Computed values

| compound | method | remark | one-step enthalpy of activation, 298 K [kJ/mol] | single-step activation entropy at 298 K and 1 bar [J/(mol K)] |
|---|---|---|---|---|
| gas-phase reaction CH3CH2CH2N(CH3)CH3 → HN(CH3)2 + CH3CHCH2 | PBE0-D3(BJ) | the same calculation in ωB97M-V missed its lab check on main-group barriers | 274.2 | 7 |